Computed values

r²SCAN+rVV10 gives layered hexagonal (held flat) AlN with Mg on 16.7% of the cation sites and Hf on 16.7% of the cation sites (clamped to the wurtzite phase's (0001) plane at 0% biaxial strain, one quasi-random Al32Mg8Hf8N48 cell) (remark: not checked against measurements) a ΔE relative to the wurtzite film of 254.2 meV per formula unit.
DFT-r2SCAN predicts that amorphous Ni₅₀Ta₅₀ with one Ni atom replaced by Ta (mean over sites) (remark: this method missed its lab check; a learned potential made the glass; some hops end in hardly any well; only 1 site gave a value; sites were chosen for an easy hop of the host's atom) has a vacancy-hop activation energy relative to Ni self-diffusion (migration barrier difference minus binding energy) of 0.70 eV.